DFT results

Calculations on Ta3Ir5 in Amm2 (at 3 GPa) with r2SCAN+SOC yield a volume of 15.2 Å³ per atom.